[PBEsol] cubic BaCl2 (Fm-3m), +1.5% uniaxial strain along [001] (remark: without LO-TO splitting): highest zone-center phonon frequency = 165 cm⁻¹
[LDA] Al1 Co2 Pt1 (Pmmm, orthorhombic): net magnetic moment = 0.6 μB per atom
[HSE06@PBE] Mg2ZnO3 (Immm), +2% biaxial strain in the (010) plane: calculated smallest direct gap = 4.656 eV
[PBEsol] tantalum monoarsenide (P6_3/mmc, hexagonal): bulk modulus = 188 GPa
[PBE] Ag5 Cu1 Sn2 (Pm, monoclinic), biaxial ε∥ = +3%, (001) plane (remark: doubtful): strain normal to the (001) plane = -2.803 %
[r2SCAN] C1 N1 Nb2 (Fd-3m, cubic) (remark: doubtful: it includes the strain energy of another functional's geometry): energy relative to the R-3m order = 9.169 meV/atom
[PET-MAD-S 1.6+D3(BJ) (machine-learned potential)] Ga4AlAsPSb3 (Cm), +1.5% uniaxial strain along [001]: volume = 26 Å³ per atom
[PBEsol] Ba1 Hf1 O6 Pb1 Sr1 (Pmmm, orthorhombic), at the lattice parameters of BaSrHfTiO6 (remark: doubtful): mean electron effective mass = 0.35 electron masses
[WC] NaAuO (P4/mmm): lowest optical phonon at the zone centre (negative if imaginary) = -130.6 cm⁻¹
[B3LYP+D3(BJ)] hafnium orthosilicate (P2_1, monoclinic), -3% biaxial (001) strain at constant perpendicular cell length (remark: doubtful: it includes the strain energy of another functional's geometry): energy relative to the unstrained cell = -4.742 meV/atom
[PBEsol] ordered Sn0.4Si0.6 (Cm, monoclinic), +2% biaxial (001) strain at constant perpendicular cell length: mean distance to the nearest neighbour = 2.494 Å, shortest distance from Sn to its first shell of neighbours = 2.600 Å, longest distance from Sn to its first shell of neighbours = 2.849 Å
[r2SCAN] HfPd2NiSi4 (Pm): density of states within about 0.2 eV of the Fermi level = 0.457 states/eV per atom
[r2SCAN] Ag3 In1 O2 (Cmme, orthorhombic), pressure: 6 GPa: density of states within about 0.4 eV of the Fermi level = 0.166 states/eV per atom
[MACE-MPA-0 (machine-learned potential)] Nb1 Si6 V1 W1 (Fmm2, orthorhombic): bulk modulus = 225 GPa
[PBE] CsCl-type LiAg: elastic constant C44 = 30.45 GPa, Poisson's ratio (Hill average) = 0.356
[revPBE] Co1 Ni1 Si2 (P2_1, monoclinic) (remark: doubtful: it includes the strain energy of another functional's geometry): formation energy = -0.5 eV per atom
[PBE] S1 Se2 Zn3 (Cmc2_1, orthorhombic), biaxial ε∥ = -4.5%, (100) plane: mean electron effective mass = 0.13 electron masses
[PBEsol] Ge1 Mn1 Ni1 Rh1 (F-43m, cubic): formation energy = -0.3 eV per atom
[LDA] NaCl-type cadmium(II) telluride: elastic constant C44 = 17.13 GPa, Poisson's ratio (Hill average) = 0.326, longitudinal speed of sound in a polycrystal = 3.537 km/s, transverse speed of sound in a polycrystal = 1.796 km/s, elastic Debye temperature = 200.7 K [observed: CdTe (F-43m): longitudinal speed of sound = 3.08 km/s, Debye temperature = 160.8 K (from elastic constants, limit T to 0 K); CdTe (zincblende, F-43m): Poisson's ratio = 0.41, transverse speed of sound = 1.7 km/s (300 K)]
[PBEsol] Cd3 Na1 (Pm-3m, cubic): volume = 22 Å³ per atom
[CHGNet 0.3.0 (machine-learned potential)] Cr1 Mg1 O3 (Pm-3m, cubic): volume = 11 Å³ per atom
[PBE] C2 Ni1 Y1 (Amm2, orthorhombic): density of states within about 0.2 eV of the Fermi level = 0.323 states/eV per atom, mean Fermi velocity = 3.494 10⁵ m/s
[PBE] As3 Ga1 In2 (P3m1, trigonal): shear modulus (Hill average) = 28.10 GPa, Young's modulus (Hill average) = 71.26 GPa, elastic constant C11 = 92.28 GPa, elastic constant C12 = 32.45 GPa, elastic constant C13 = 27.03 GPa, elastic constant C33 = 103.5 GPa
[vdW-DF-C09] B2 Fe1 Ni1 (Amm2, orthorhombic): density of states within about 0.2 eV of the Fermi level = 0.466 states/eV per atom, mean Fermi velocity = 2.897 10⁵ m/s, spin polarisation near the Fermi level = 4.34 %, largest spin moment on one atom = 0.852 μB